amorphous In-Ga-Zn oxide (In:Ga:Zn = 4:1:1), In atom (bonded to 5 O; 3.31 Å from the defect) at an O vacancy with one H 2.6 Å away (charge -1; as H on metal; the missing O was bonded to 3 In and 1 Zn; the metals nearest to the vacant site are Ga at 1.7 Å, In at 1.7 Å, In at 2.5 Å, In at 2.9 Å and Zn at 3.2 Å)
functional: DFT (r2SCAN)
remark: such values missed their lab check, which had only other elements; a learned potential made the glass; metals trap two of the electrons, and in HSE06 such forms are almost never as stable as charge +1; the sign means little, as η is near 1
¹¹⁵In C_Q: 67 MHz
electric field gradient asymmetry parameter: 0.99

amorphous In-Zn oxide (In:Zn = 2:1), In atom (bonded to 6 O; 3.33 Å from the defect) at an O vacancy (charge +2; the missing O was bonded to 4 In; nearest metals In at 2.1 Å, In at 2.3 Å, In at 2.5 Å, In at 2.6 Å and In at 3.3 Å)
functional: HSE06 on r²SCAN geometries
remark: such values missed their lab check, which had only other elements; a learned potential made the glass
¹¹⁵In C_Q: 221 MHz

amorphous In-Ga-O with In:Ga = 3:1, In atom (bonded to 6 O; 3.60 Å from the defect) at interstitial H (charge +1; as a hydroxyl; nearest metals In at 2.6 Å, In at 2.6 Å, In at 2.6 Å, In at 2.8 Å and In at 3.2 Å)
functional: DFT (r2SCAN)
remark: such values missed their lab check, which had only other elements; a learned potential made the glass; includes a lasting rearrangement of the glass
¹¹⁵In C_Q: 240 MHz
electric field gradient asymmetry parameter: 0.86

amorphous In-Ga-O with In:Ga = 2:1, In atom (bonded to 5 O at 2.06 to 2.24 Å), defect-free, melt-quenched sample 7
functional: r²SCAN with semicore states
remark: such values missed their lab check, which had only other elements; a learned potential made the glass
¹¹⁵In C_Q: 254 MHz